DD-r2SCAN gives B substituting for As (B_As) in ZB GaAs (ground-state configuration in each charge state) a transition level above valence band (0/-2) of 0.15 eV, a pressure coefficient of the transition level's height above the valence band (0/-2) of 2 meV/GPa and a pressure coefficient of the transition level's depth below the conduction band (0/-2) of 111 meV/GPa.
ωB97X-D3(BJ) predicts that gaseous GeCl3(SMe) (name: trichloro(methanethiolato)germane) has a zero-point energy of 1.208 eV.